4H-silicon carbide (space group P6₃mc, no. 186), Ir substituting for Si, 4H polytype, charge -2, spin 3/2, on the hexagonal site of Si, about C3v symmetry, nucleus: Si with 4 C at 1.83 to 1.90 Å, 3.07 Å from the atom with the most spin, mean of 6 alike by r²SCAN on HSE06 geometries (remark: the isotropic part lacks core polarization) → isotropic ²⁹Si hyperfine coupling a -5.61 MHz, axial ²⁹Si hyperfine coupling b (A∥ = a + 2b) -0.23 MHz
zinc-blende SiGe (space group F-43m), interstitial vanadium (V, which isn't a vacancy), an ordered alloy, charge 0, spin 1/2, about C3v symmetry, nucleus: Si with 4 Ge at 2.40 Å, 9.93 Å from the atom with the most spin, mean of 3 alike by HSE06 (remark: the ground state is unsure; the isotropic part lacks core polarization) → isotropic ²⁹Si hyperfine coupling a 6.80 MHz, axial ²⁹Si hyperfine coupling b (A∥ = a + 2b) -0.17 MHz
sinoite (disilicon dinitride oxide), Sc substituting for Si, charge +1, spin 1, about C1 symmetry, nucleus: Si with 1 O at 1.61 Å and 3 N at 1.71 to 1.76 Å, 1.76 Å from the atom with the most spin by r²SCAN on HSE06 geometries (remark: the isotropic part lacks core polarization) → isotropic ²⁹Si hyperfine coupling a 11.4 MHz, axial ²⁹Si hyperfine coupling b (A∥ = a + 2b) -0.15 MHz
c-silicon, complex formed by In at a substitutional site and Ni at an interstitial site, charge 0, spin 1/2, about Cs symmetry, nucleus: Si with 4 Si at 2.34 to 2.36 Å, 4.51 Å from the atom with the most spin, mean of 2 alike by DD-PBE0 on HSE06 geometries (remark: rough, as it's sensitive to the k-mesh; the isotropic part lacks core polarization) → isotropic ²⁹Si hyperfine coupling a -3.88 MHz, axial ²⁹Si hyperfine coupling b (A∥ = a + 2b) -2.45 MHz
β-silicon nitride, Rh at an interstitial site, charge +2, spin 1/2, about Ci symmetry, nucleus: Si with 4 N at 1.72 to 1.76 Å, 3.5 Å from the atom with the most spin, mean of 2 alike by HSE06 (remark: the isotropic part lacks core polarization) → isotropic ²⁹Si hyperfine coupling a 3.54 MHz, axial ²⁹Si hyperfine coupling b (A∥ = a + 2b) -0.34 MHz
hafnium orthosilicate (space group I4₁/amd, no. 141), complex formed by B substituting for Si and N substituting for O, charge +3, spin 1/2, about C1 symmetry, nucleus: Si with 4 O at 1.62 to 1.64 Å, 3.06 Å from the atom with the most spin by PBEsol on HSE06 geometries (remark: the isotropic part lacks core polarization) → isotropic ²⁹Si hyperfine coupling a 0.03 MHz, axial ²⁹Si hyperfine coupling b (A∥ = a + 2b) -0.47 MHz
quartz (silicon dioxide) (space group P3₂21, no. 154), complex formed by Al substituting for Si and Li at an interstitial site, charge +1, spin 1/2, about C1 symmetry, nucleus: Si with 4 O at 1.59 to 1.69 Å, 1.69 Å from the atom with the most spin by r²SCAN on HSE06 geometries (remark: HSE06, which gave the structure, may spread the hole too far; the isotropic part lacks core polarization) → isotropic ²⁹Si hyperfine coupling a 27.7 MHz, axial ²⁹Si hyperfine coupling b (A∥ = a + 2b) 0.40 MHz